Simulation summary

WNb₃ [P4/mmm] by PET-OMat-S (machine-learned potential) → energy of formation 0.00 eV/atom